Relaxed structures from a DFT study of Ga on Si's site near the interface of Si3N4 on the polar faces of GaN

They can include metastable forms and reference structures, such as a clean host or a free molecule. Learned potentials proposed many of the starting structures, and made any amorphous part.

A periodic cell (Ga76H21N146Si49, net moment 1 μB), relaxed in r2SCAN:
292
Lattice="11.4786 0 0 -0.4415 11.4701 0 -0.2932 -0.2245 23.9293" pbc="T T T"
H 7.211 10.305 0.032
N 10.161 1.235 0.446
N 0.036 6.629 0.546
N 9.183 4.406 0.689
N 1.683 0.436 0.834
N 6.99 1.969 0.796
N 3.837 2.72 0.837
N 0.763 3.568 0.834
N 6.131 4.984 0.764
N 2.165 8.86 0.827
N 10.536 9.636 0.779
N 4.296 11.101 0.789
N 3.057 5.781 0.861
N 8.301 7.357 0.928
N 5.262 8.083 0.891
N 7.41 10.408 1.016
Ga 8.735 2.501 1.25
Ga 10.133 7.84 1.344
Ga 9.228 10.973 1.311
Ga 0.401 1.681 1.357
Ga 5.689 3.176 1.407
Ga 10.951 4.875 1.418
Ga 4.751 6.266 1.412
Ga 1.784 7.033 1.365
Ga 0.838 10.186 1.38
Ga 6.524 0.28 1.452
Ga 3.366 0.908 1.454
Ga 2.582 4.091 1.462
Ga 7.845 5.562 1.46
Ga 3.914 9.343 1.489
Ga 6.996 8.616 1.56
N 0.351 1.743 3.332
N 8.791 2.506 3.266
N 10.963 4.833 3.338
N 1.688 7.09 3.349
N 10.101 7.846 3.306
N 9.214 10.938 3.291
N 6.526 0.2 3.402
N 3.466 0.951 3.402
N 5.648 3.264 3.366
N 2.565 4.005 3.403
N 7.87 5.551 3.379
N 4.81 6.319 3.382
N 3.904 9.366 3.408
N 0.81 10.124 3.355
N 6.997 8.613 3.462
Ga 1.675 0.451 3.984
Ga 10.086 1.238 3.983
Ga 7.007 2 3.956
Ga 3.894 2.737 4.025
Ga 0.799 3.51 3.994
Ga 9.206 4.269 3.979
Ga 6.097 5.032 4.019
Ga 3.019 5.808 3.98
Ga -0.057 6.603 4.013
Ga 8.347 7.335 4.014
Ga 2.116 8.863 4.015
Ga 10.525 9.646 3.968
Ga 7.45 10.429 4.002
Ga 5.223 8.085 4.056
Ga 4.336 11.159 4.051
N 10.085 1.224 5.944
N 6.998 1.989 5.923
N 0.803 3.509 5.948
N 9.206 4.275 5.93
N 3.014 5.803 5.944
N 10.519 9.643 5.927
N 1.678 0.456 5.954
N 3.892 2.742 5.974
N 6.107 5.034 5.96
N -0.074 6.582 5.959
N 8.335 7.343 5.954
N 5.218 8.097 5.99
N 2.123 8.873 5.963
N 7.444 10.414 5.954
N 4.332 11.159 5.993
Ga 6.548 0.211 6.588
Ga 3.436 0.965 6.617
Ga 0.37 1.731 6.616
Ga 8.755 2.49 6.578
Ga 5.664 3.243 6.586
Ga 2.568 4.022 6.598
Ga 10.972 4.785 6.584
Ga 7.877 5.554 6.565
Ga 4.774 6.3 6.594
Ga 1.706 7.083 6.588
Ga 10.093 7.875 6.599
Ga 6.997 8.624 6.574
Ga 3.884 9.372 6.608
Ga 0.8 10.147 6.609
Ga 9.209 10.912 6.595
N 6.531 0.2 8.547
N 8.748 2.49 8.526
N 5.652 3.236 8.535
N 10.984 4.782 8.533
N 7.871 5.566 8.504
N 4.775 6.291 8.541
N 1.712 7.082 8.531
N 10.097 7.896 8.549
N 6.987 8.626 8.521
N 3.878 9.358 8.55
N 9.207 10.91 8.549
N 3.432 0.963 8.571
N 0.377 1.726 8.587
N 2.568 4.015 8.559
N 0.805 10.139 8.574
Ga 9.197 4.289 9.12
Ga 6.113 5.016 9.146
Ga -0.061 6.59 9.129
Ga 8.325 7.354 9.133
Ga 5.22 8.084 9.129
Ga 10.075 1.223 9.19
Ga 6.982 1.984 9.181
Ga 3.888 2.742 9.214
Ga 0.822 3.508 9.238
Ga 3.006 5.795 9.196
Ga 2.117 8.855 9.215
Ga 7.435 10.411 9.16
Ga 4.308 11.143 9.172
Ga 1.689 0.433 9.269
Ga 10.532 9.678 9.268
N 9.192 4.319 11.035
N -0.055 6.614 11.042
N 10.055 1.233 11.128
N 6.977 1.975 11.144
N 6.115 4.988 11.086
N 8.327 7.386 11.066
N 5.23 8.056 11.075
N 7.417 10.424 11.117
N 4.27 11.097 11.112
N 1.689 0.406 11.234
N 3.885 2.74 11.172
N 0.824 3.519 11.243
N 3.008 5.792 11.155
N 2.127 8.82 11.178
N 10.538 9.74 11.277
Ga 6.983 8.626 11.639
Ga 6.463 0.189 11.698
Ga 8.767 2.548 11.713
Ga 10.943 4.858 11.656
Ga 7.858 5.597 11.694
Ga 4.802 6.261 11.698
Ga 10.114 7.892 11.732
Ga 3.906 9.292 11.734
Ga 0.34 1.694 11.847
Ga 5.655 3.225 11.786
Ga 1.668 7.036 11.816
Ga 3.449 0.943 11.87
Ga 2.607 4.031 11.889
Ga 9.124 10.991 11.865
Ga 0.894 10.09 11.997
H 3.561 1.018 13.427
H 0.228 1.505 13.386
N 6.196 -0.026 13.56
N 8.947 2.864 13.564
N 10.752 5.179 13.578
N 7.978 5.683 13.578
N 5.027 6.191 13.61
N 10.171 7.887 13.598
N 6.862 8.682 13.615
N 5.589 3.179 13.828
N 3.006 4.292 13.833
N 1.463 7.028 13.759
N 3.999 8.724 13.757
N 8.499 11.298 13.921
H -0.074 4.498 13.993
N 1.509 9.754 13.965
H 6.571 3.386 14.053
Si 9.082 4.518 14.061
H 4.14 9.676 14.13
Ga 8.443 7.444 14.166
Si 5.437 7.722 14.222
Si -0.199 6.807 14.267
Si 6.93 10.423 14.27
H 0.471 2.657 14.449
Si 4.665 4.686 14.369
Si 2.358 8.306 14.5
H 9.27 10.863 14.473
Si 5.833 1.236 14.693
Si 8.735 1.609 14.75
N 0.553 3.404 15.146
Si 2.148 3.95 15.306
Si 0.882 10.574 15.258
N 1.532 0.787 15.491
N 7.241 1.621 15.475
N 9.199 4.337 15.735
N 10.673 10.628 15.71
N 3.34 2.78 15.846
N 4.684 0.459 15.883
N 10.094 1.806 15.88
N 5.711 7.657 15.915
N 6.583 10.152 15.92
N -0.374 6.786 16.028
N 8.504 7.959 15.977
N 4.749 4.842 16.099
Si 3.047 1.165 16.226
Si 10.584 3.44 16.152
N 2.814 8.031 16.185
Si -0.11 0.793 16.277
H 9.067 5.148 16.323
N 1.962 5.272 16.419
Si 7.056 8.588 16.523
Si 9.837 7.607 16.939
Si 4.389 7.938 16.916
N 1.311 10.033 16.902
Si 5.311 10.874 16.902
Si 4.585 3.351 16.985
H 6.449 2.084 17.052
Si 3.47 5.407 17.212
Si 0.487 5.744 17.168
Si -0.336 10.203 17.329
N 4.261 9.59 17.526
N 11.066 4.19 17.599
Si 2.529 9.177 17.616
N 5.699 2.345 17.727
N 2.627 1.359 17.887
H 6.831 6.065 17.851
N -0.116 0.326 18.02
N 10.371 8.913 17.998
N 9.424 6.44 18.119
N 4.091 6.702 18.115
N 6.872 0.109 18.187
H 1.987 0.654 18.232
N 3.51 3.993 18.175
N 7.065 8.771 18.214
H 8.778 2.119 18.577
N 0.619 6.726 18.609
Si 7.946 6 18.809
Si 2.688 2.72 18.925
Si 7.38 10.361 18.92
Si 10.061 3.879 19.043
N 9.638 2.197 19.117
Si 5.93 1.267 19.153
N 8.361 4.426 19.337
N 2.115 8.849 19.348
Si 10.37 0.686 19.425
Si 10.581 6.506 19.404
N 8.996 10.667 19.522
Si 10.136 9.297 19.682
Si 4.293 6.279 19.844
Si 6.51 8.125 19.767
Si 1.621 7.26 19.95
N 4.992 -0.069 19.964
N 1.314 3.02 19.95
N 3.826 2.299 20.113
N 10.935 4.956 20.08
N 5.437 4.897 20.165
N 2.584 5.85 20.273
N 7.511 6.857 20.273
N 4.9 7.922 20.306
N 6.411 2.468 20.374
Si 7.128 4.03 20.438
N 9.916 7.769 20.351
N 6.65 9.758 20.359
N 2.155 0.322 20.491
Si 1.133 4.642 20.61
Si 1.73 10.066 20.595
N -0.011 9.886 20.652
Si 3.785 0.741 20.794
Si 4.908 3.363 20.757
Si 4.791 9.744 20.827
Si 1.14 1.596 21.046
N 10.997 0.944 21.136
H -0.367 10.704 21.161
Si 8.706 7.371 21.494
H 0.195 8.229 21.539
N 0.725 7.357 21.571
N 3.143 9.882 21.691
Si 7.269 10.097 21.95
N 8.37 0.288 22.159
N 7.369 4.299 22.178
N 0.785 4.823 22.321
N 8.212 8.744 22.347
N 4.521 3.638 22.413
N 9.558 6.02 22.372
N 5.533 10.152 22.433
H 7.571 0.831 22.507
N 4.08 0.944 22.472
Si 9.81 1.262 22.504
N 1.68 2.3 22.531
N 10.124 3.034 22.524
H 5.502 6.12 22.563
Si -0.15 6.231 22.654
Si 8.973 4.394 22.842
Si 5.792 4.723 22.944
Si 3.43 2.409 23.046
Si 0.384 3.348 23.042
Si 4.051 10.836 22.971
H 1.931 8.632 23.735
H 10.169 9.394 23.688
H 7.95 7.291 23.847
H 5.008 7.914 23.801

A periodic cell (Ga76H21N146Si49, charge +1), relaxed in r2SCAN:
292
Lattice="11.4786 0 0 -0.4415 11.4701 0 -0.2932 -0.2245 23.9293" pbc="T T T"
H 7.21 10.301 0.03
N 10.161 1.232 0.444
N 0.035 6.628 0.542
N 9.182 4.402 0.687
N 6.99 1.966 0.789
N 3.838 2.717 0.836
N 0.761 3.566 0.834
N 6.131 4.982 0.762
N 2.167 8.859 0.822
N 10.536 9.635 0.775
N 4.296 11.098 0.788
N 1.683 0.439 0.862
N 3.054 5.778 0.886
N 8.3 7.354 0.925
N 5.263 8.082 0.887
N 7.411 10.404 1.014
Ga 8.733 2.498 1.253
Ga 10.129 7.84 1.345
Ga 9.227 10.97 1.312
Ga 0.389 1.687 1.365
Ga 5.693 3.173 1.409
Ga 10.947 4.874 1.421
Ga 4.763 6.267 1.412
Ga 1.773 7.039 1.37
Ga 0.835 10.175 1.38
Ga 6.528 0.277 1.454
Ga 3.379 0.908 1.461
Ga 2.577 4.074 1.467
Ga 7.846 5.56 1.461
Ga 3.916 9.34 1.49
Ga 6.997 8.614 1.56
N 0.352 1.741 3.333
N 8.791 2.504 3.264
N 10.963 4.831 3.337
N 1.689 7.088 3.345
N 10.102 7.844 3.304
N 0.811 10.124 3.35
N 9.215 10.936 3.29
N 6.527 0.198 3.401
N 3.467 0.949 3.403
N 5.649 3.261 3.364
N 2.566 4.004 3.402
N 7.87 5.548 3.377
N 4.809 6.316 3.377
N 3.905 9.363 3.406
N 6.997 8.61 3.461
Ga 1.676 0.45 3.988
Ga 10.084 1.235 3.985
Ga 7.008 1.997 3.959
Ga 3.897 2.735 4.027
Ga 0.798 3.509 3.997
Ga 9.205 4.266 3.981
Ga 6.099 5.029 4.018
Ga 3.02 5.806 3.984
Ga -0.058 6.601 4.014
Ga 8.347 7.333 4.015
Ga 2.119 8.863 4.016
Ga 10.524 9.644 3.968
Ga 7.451 10.426 4.003
Ga 5.224 8.084 4.056
Ga 4.339 11.156 4.053
N 10.087 1.222 5.944
N 7 1.987 5.923
N 0.806 3.507 5.947
N 9.208 4.273 5.929
N 3.016 5.801 5.942
N 10.522 9.641 5.925
N 1.68 0.454 5.954
N 3.894 2.74 5.972
N 6.109 5.032 5.958
N -0.071 6.579 5.958
N 8.337 7.341 5.954
N 5.22 8.094 5.988
N 2.124 8.871 5.96
N 7.446 10.412 5.953
N 4.333 11.157 5.992
Ga 6.55 0.209 6.588
Ga 3.438 0.963 6.618
Ga 0.372 1.729 6.617
Ga 8.757 2.488 6.578
Ga 5.665 3.241 6.586
Ga 2.571 4.02 6.599
Ga 10.974 4.783 6.584
Ga 7.879 5.551 6.564
Ga 4.777 6.298 6.594
Ga 1.707 7.082 6.588
Ga 10.095 7.873 6.598
Ga 6.999 8.622 6.572
Ga 3.886 9.37 6.607
Ga 0.802 10.145 6.61
Ga 9.211 10.91 6.595
N 6.534 0.198 8.546
N 8.751 2.488 8.527
N 5.654 3.234 8.534
N 10.988 4.779 8.533
N 7.874 5.563 8.505
N 4.78 6.289 8.54
N 1.715 7.081 8.528
N 10.1 7.893 8.549
N 6.99 8.625 8.52
N 3.881 9.356 8.549
N 9.21 10.908 8.55
N 3.435 0.962 8.57
N 0.381 1.724 8.586
N 2.572 4.014 8.557
N 0.808 10.138 8.575
Ga 9.202 4.287 9.117
Ga 6.115 5.012 9.145
Ga -0.056 6.587 9.125
Ga 8.327 7.352 9.127
Ga 5.223 8.081 9.126
Ga 10.08 1.222 9.187
Ga 6.984 1.981 9.176
Ga 3.889 2.742 9.216
Ga 0.828 3.506 9.238
Ga 3.01 5.794 9.195
Ga 2.121 8.852 9.212
Ga 7.437 10.409 9.156
Ga 4.31 11.142 9.171
Ga 1.693 0.432 9.269
Ga 10.536 9.675 9.264
N 9.197 4.317 11.037
N -0.05 6.61 11.04
N 10.06 1.233 11.127
N 6.982 1.971 11.141
N 6.12 4.981 11.089
N 3.014 5.794 11.149
N 8.331 7.383 11.064
N 5.235 8.052 11.074
N 7.421 10.422 11.118
N 4.273 11.095 11.112
N 1.695 0.406 11.236
N 3.886 2.74 11.172
N 0.831 3.517 11.242
N 2.13 8.819 11.176
N 10.542 9.735 11.281
Ga 10.953 4.852 11.648
Ga 6.986 8.625 11.633
Ga 6.466 0.186 11.693
Ga 8.768 2.544 11.703
Ga 7.862 5.594 11.682
Ga 4.805 6.257 11.696
Ga 10.118 7.885 11.717
Ga 3.91 9.289 11.726
Ga 0.347 1.695 11.846
Ga 5.655 3.215 11.78
Ga 1.675 7.033 11.809
Ga 3.454 0.946 11.87
Ga 2.612 4.038 11.907
Ga 9.13 10.99 11.851
Ga 0.902 10.091 11.992
H 3.586 1.021 13.429
H 0.221 1.5 13.385
N 6.198 -0.018 13.56
N 8.939 2.859 13.563
N 10.766 5.165 13.578
N 8.006 5.693 13.571
N 5.061 6.174 13.608
N 10.168 7.859 13.589
N 6.866 8.683 13.614
N 5.591 3.15 13.844
N 2.998 4.311 13.816
N 1.458 7.039 13.755
N 4.004 8.713 13.755
N 8.5 11.299 13.928
H -0.057 4.484 13.988
N 1.515 9.755 13.964
H 6.57 3.379 14.06
Si 9.1 4.514 14.061
H 4.149 9.664 14.126
Ga 8.435 7.459 14.17
Si 5.442 7.712 14.219
Si -0.189 6.791 14.269
Si 6.926 10.423 14.263
Si 4.635 4.675 14.361
H 0.475 2.644 14.452
Si 2.362 8.307 14.495
H 9.271 10.86 14.476
Si 5.81 1.254 14.672
Si 8.754 1.591 14.738
N 0.562 3.391 15.149
Si 2.169 3.933 15.28
Si 0.886 10.57 15.259
N 1.535 0.781 15.496
N 7.245 1.636 15.458
N 9.207 4.331 15.735
N 10.675 10.621 15.708
N 4.691 0.46 15.886
N 10.097 1.798 15.877
N 3.352 2.765 15.854
N 5.717 7.662 15.914
N 6.585 10.161 15.917
N -0.374 6.778 16.029
N 8.509 7.965 15.978
N 4.74 4.839 16.095
Si 3.047 1.165 16.237
Si 10.594 3.431 16.152
N 2.818 8.026 16.184
Si -0.104 0.787 16.278
H 9.073 5.141 16.324
N 1.963 5.259 16.415
Si 7.06 8.594 16.522
Si 9.84 7.603 16.939
Si 4.393 7.931 16.915
N 1.311 10.025 16.903
Si 5.308 10.874 16.898
Si 4.571 3.344 16.979
H 6.455 2.102 17.069
Si 3.466 5.402 17.207
Si 0.492 5.731 17.165
Si -0.336 10.197 17.328
N 4.259 9.586 17.522
N 11.066 4.183 17.602
Si 2.527 9.169 17.617
N 5.692 2.345 17.732
H 6.832 6.059 17.848
N 2.629 1.342 17.9
N -0.118 0.32 18.019
N 10.374 8.907 18.001
N 9.425 6.436 18.12
N 4.089 6.697 18.113
N 6.87 0.109 18.183
N 3.508 3.993 18.185
N 7.064 8.773 18.212
H 2.017 0.623 18.264
H 8.771 2.116 18.591
N 0.622 6.717 18.609
Si 7.947 5.994 18.806
Si 2.686 2.713 18.925
Si 7.381 10.361 18.92
Si 10.062 3.872 19.044
N 9.638 2.192 19.121
Si 5.922 1.262 19.152
N 8.365 4.424 19.341
N 2.115 8.842 19.348
Si 10.371 0.682 19.425
Si 10.583 6.504 19.402
N 8.995 10.664 19.523
Si 10.136 9.296 19.682
Si 4.294 6.276 19.839
Si 6.511 8.126 19.764
Si 1.624 7.255 19.949
N 4.992 -0.077 19.964
N 1.318 3.014 19.957
N 3.829 2.292 20.11
N 10.945 4.954 20.078
N 5.439 4.895 20.162
N 2.587 5.847 20.278
N 7.515 6.858 20.269
N 4.902 7.919 20.303
N 6.409 2.468 20.367
Si 7.131 4.028 20.439
N 9.915 7.766 20.352
N 6.65 9.757 20.358
N 2.154 0.315 20.494
Si 1.145 4.638 20.613
Si 1.73 10.059 20.597
N -0.012 9.879 20.655
Si 3.785 0.735 20.794
Si 4.905 3.362 20.755
Si 4.791 9.736 20.829
Si 1.138 1.588 21.049
N 10.996 0.936 21.137
H -0.368 10.697 21.165
Si 8.705 7.366 21.497
H 0.197 8.228 21.54
N 0.718 7.35 21.564
N 3.143 9.875 21.692
Si 7.268 10.095 21.951
N 8.368 0.285 22.16
N 7.368 4.295 22.176
N 0.788 4.818 22.323
N 8.211 8.74 22.345
N 4.519 3.635 22.41
N 9.558 6.012 22.367
N 5.533 10.145 22.432
H 7.572 0.823 22.528
N 4.081 0.939 22.471
Si 9.809 1.257 22.505
N 1.677 2.288 22.537
N 10.125 3.03 22.521
H 5.497 6.115 22.559
Si -0.152 6.226 22.655
Si 8.972 4.387 22.843
Si 5.792 4.719 22.944
Si 3.432 2.403 23.046
Si 0.381 3.342 23.042
Si 4.053 10.831 22.972
H 1.934 8.63 23.73
H 10.167 9.392 23.683
H 7.947 7.289 23.845
H 5.011 7.915 23.797

A periodic cell (Ga76H21N146Si49, charge -1), relaxed in r2SCAN:
292
Lattice="11.4786 0 0 -0.4415 11.4701 0 -0.2932 -0.2245 23.9293" pbc="T T T"
H 7.209 10.314 0.029
N 10.159 1.235 0.446
N 0.035 6.629 0.544
N 9.182 4.405 0.687
N 1.681 0.436 0.835
N 6.99 1.969 0.796
N 3.835 2.719 0.835
N 0.762 3.568 0.833
N 6.131 4.985 0.76
N 2.164 8.86 0.824
N 10.535 9.637 0.777
N 4.297 11.098 0.789
N 3.056 5.781 0.86
N 8.301 7.357 0.924
N 5.261 8.083 0.887
N 7.41 10.409 1.014
Ga 8.736 2.502 1.248
Ga 10.133 7.84 1.341
Ga 9.227 10.975 1.309
Ga 3.366 0.908 1.45
Ga 0.4 1.682 1.355
Ga 5.688 3.177 1.402
Ga 10.95 4.876 1.415
Ga 4.752 6.265 1.406
Ga 1.782 7.033 1.361
Ga 0.837 10.186 1.378
Ga 6.522 0.28 1.45
Ga 2.581 4.09 1.457
Ga 7.844 5.562 1.456
Ga 3.913 9.342 1.487
Ga 6.995 8.617 1.554
N 0.35 1.745 3.33
N 8.79 2.508 3.264
N 10.962 4.835 3.335
N 1.687 7.093 3.345
N 10.1 7.848 3.303
N 9.214 10.94 3.289
N 6.525 0.201 3.399
N 3.466 0.953 3.399
N 5.647 3.266 3.362
N 2.564 4.006 3.399
N 7.87 5.553 3.375
N 4.81 6.321 3.377
N 3.903 9.367 3.405
N 0.808 10.126 3.352
N 6.996 8.615 3.457
Ga 1.674 0.453 3.983
Ga 10.085 1.24 3.983
Ga 7.006 2.002 3.954
Ga 3.894 2.739 4.022
Ga 0.798 3.512 3.992
Ga 9.205 4.271 3.978
Ga 6.097 5.034 4.016
Ga 3.019 5.81 3.977
Ga -0.058 6.605 4.012
Ga 8.346 7.338 4.013
Ga 2.115 8.865 4.014
Ga 10.524 9.648 3.968
Ga 7.449 10.431 4.002
Ga 4.335 11.161 4.05
Ga 5.223 8.087 4.053
N 10.085 1.227 5.942
N 6.998 1.993 5.919
N 0.802 3.513 5.943
N 9.206 4.279 5.927
N 3.013 5.807 5.938
N 10.519 9.646 5.924
N 1.677 0.459 5.951
N 3.892 2.746 5.968
N 6.107 5.038 5.955
N -0.075 6.585 5.955
N 8.334 7.347 5.951
N 5.218 8.102 5.985
N 2.123 8.877 5.959
N 7.444 10.417 5.95
N 4.331 11.163 5.989
Ga 6.548 0.215 6.59
Ga 3.436 0.969 6.618
Ga 0.369 1.735 6.619
Ga 8.754 2.494 6.579
Ga 5.663 3.247 6.587
Ga 2.568 4.026 6.598
Ga 10.973 4.789 6.586
Ga 7.877 5.557 6.566
Ga 4.774 6.304 6.593
Ga 1.705 7.088 6.589
Ga 10.093 7.879 6.601
Ga 6.996 8.627 6.576
Ga 3.884 9.376 6.609
Ga 0.799 10.151 6.611
Ga 9.209 10.915 6.598
N 6.531 0.206 8.543
N 8.747 2.495 8.523
N 5.653 3.241 8.528
N 10.985 4.787 8.53
N 7.872 5.571 8.501
N 4.775 6.298 8.533
N 1.71 7.09 8.525
N 10.096 7.902 8.548
N 6.987 8.632 8.518
N 3.877 9.364 8.546
N 9.206 10.914 8.548
N 3.432 0.969 8.566
N 0.376 1.732 8.583
N 2.568 4.022 8.551
N 0.804 10.144 8.571
Ga 9.199 4.295 9.124
Ga 6.111 5.021 9.149
Ga -0.06 6.596 9.134
Ga 8.324 7.359 9.138
Ga 5.218 8.089 9.133
Ga 10.075 1.228 9.194
Ga 6.98 1.99 9.186
Ga 3.886 2.751 9.222
Ga 0.826 3.514 9.247
Ga 3.005 5.802 9.2
Ga 2.117 8.86 9.221
Ga 7.434 10.416 9.166
Ga 4.307 11.15 9.177
Ga 1.69 0.439 9.271
Ga 10.533 9.684 9.276
N 9.194 4.324 11.034
N -0.056 6.621 11.041
N 10.053 1.237 11.125
N 6.977 1.981 11.142
N 6.113 4.994 11.08
N 3.006 5.805 11.139
N 8.326 7.391 11.066
N 5.229 8.064 11.071
N 7.415 10.429 11.119
N 4.27 11.105 11.111
N 1.69 0.413 11.228
N 3.882 2.751 11.163
N 0.825 3.524 11.239
N 2.127 8.83 11.176
N 10.538 9.746 11.279
Ga 6.981 8.631 11.646
Ga 6.46 0.197 11.708
Ga 8.766 2.553 11.717
Ga 10.948 4.862 11.662
Ga 7.854 5.599 11.7
Ga 4.795 6.266 11.704
Ga 10.114 7.897 11.739
Ga 3.906 9.3 11.743
Ga 0.342 1.702 11.846
Ga 5.649 3.231 11.796
Ga 1.671 7.041 11.825
Ga 3.448 0.961 11.872
Ga 2.607 4.051 11.932
Ga 9.122 10.997 11.874
Ga 0.899 10.1 12.008
H 3.556 1.018 13.426
H 0.224 1.48 13.379
N 6.19 -0.021 13.567
N 8.958 2.864 13.564
N 10.767 5.183 13.58
N 7.99 5.678 13.575
N 5.037 6.194 13.602
N 10.163 7.895 13.602
N 6.861 8.686 13.617
N 5.585 3.183 13.812
N 2.983 4.316 13.796
N 1.448 7.069 13.751
N 4 8.734 13.756
N 8.497 11.299 13.921
H -0.052 4.508 14.001
N 1.521 9.786 13.964
H 6.558 3.404 14.057
Si 9.095 4.52 14.059
H 4.145 9.683 14.134
Ga 8.439 7.439 14.165
Si 5.434 7.715 14.219
Si 4.604 4.68 14.341
Si -0.192 6.82 14.263
Si 6.925 10.428 14.275
H 0.468 2.64 14.447
Si 2.352 8.321 14.493
H 9.267 10.867 14.475
Si 5.814 1.248 14.702
Si 8.727 1.617 14.757
N 0.567 3.387 15.139
Si 2.194 3.905 15.254
Si 0.884 10.587 15.262
N 1.524 0.792 15.511
N 7.234 1.621 15.476
N 9.216 4.335 15.731
N 10.67 10.626 15.712
N 3.374 2.734 15.842
N 4.682 0.431 15.897
N 10.09 1.804 15.886
N 5.708 7.655 15.914
N 6.588 10.148 15.925
N -0.371 6.784 16.027
N 8.502 7.95 15.979
Si 10.603 3.434 16.141
N 4.725 4.834 16.082
N 2.811 8.039 16.18
Si -0.111 0.793 16.283
Si 3.041 1.167 16.259
H 9.086 5.144 16.321
N 1.962 5.243 16.4
Si 7.054 8.582 16.52
Si 9.839 7.599 16.934
Si 4.383 7.926 16.912
N 1.309 10.032 16.907
Si 5.307 10.863 16.901
Si 4.556 3.33 16.966
H 6.438 2.081 17.054
Si 3.461 5.384 17.198
Si 0.503 5.729 17.151
Si -0.34 10.198 17.327
N 4.265 9.574 17.54
N 11.068 4.182 17.598
Si 2.531 9.173 17.611
N 5.693 2.345 17.732
N 2.626 1.334 17.92
H 6.827 6.06 17.852
N -0.13 0.316 18.024
N 10.37 8.906 17.998
N 9.421 6.433 18.116
N 4.077 6.689 18.108
N 6.873 0.1 18.191
N 3.512 3.994 18.194
N 7.067 8.764 18.214
H 2.069 0.596 18.323
H 8.787 2.112 18.56
N 0.623 6.715 18.604
Si 7.945 5.994 18.806
Si 2.686 2.719 18.921
Si 7.379 10.353 18.919
Si 10.062 3.872 19.036
Si 5.931 1.266 19.141
N 9.632 2.19 19.125
N 8.359 4.421 19.336
Si 10.365 0.678 19.424
Si 10.583 6.497 19.392
N 2.112 8.844 19.351
N 8.992 10.657 19.533
Si 10.136 9.289 19.68
Si 4.285 6.266 19.829
Si 6.505 8.117 19.762
Si 1.621 7.254 19.944
N 4.989 -0.071 19.968
N 1.306 3.014 19.953
N 3.803 2.303 20.137
N 10.931 4.951 20.079
N 5.439 4.896 20.175
N 2.581 5.846 20.283
N 7.51 6.853 20.271
N 9.92 7.759 20.347
N 4.897 7.912 20.302
N 6.403 2.463 20.376
Si 7.122 4.025 20.432
N 6.645 9.75 20.358
N 2.152 0.31 20.512
Si 1.131 4.638 20.604
Si 1.728 10.056 20.602
N -0.015 9.879 20.657
Si 3.784 0.741 20.796
Si 4.902 3.361 20.754
Si 4.788 9.737 20.822
Si 1.139 1.593 21.046
N 10.994 0.939 21.14
H -0.369 10.7 21.162
Si 8.706 7.365 21.486
H 0.192 8.225 21.539
N 0.724 7.355 21.575
N 3.144 9.869 21.698
Si 7.268 10.088 21.946
N 8.37 0.28 22.162
N 7.369 4.294 22.176
N 0.782 4.82 22.32
N 8.215 8.738 22.346
N 4.523 3.635 22.416
N 9.556 6.016 22.373
N 5.534 10.143 22.434
H 7.569 0.822 22.509
N 4.08 0.938 22.478
Si 9.809 1.258 22.498
N 1.678 2.296 22.535
N 10.122 3.031 22.526
H 5.505 6.122 22.565
Si -0.152 6.228 22.648
Si 8.972 4.391 22.838
Si 5.793 4.722 22.936
Si 3.43 2.407 23.041
Si 0.383 3.346 23.039
Si 4.051 10.829 22.967
H 1.931 8.632 23.731
H 10.165 9.394 23.685
H 7.952 7.293 23.843
H 5.007 7.917 23.797
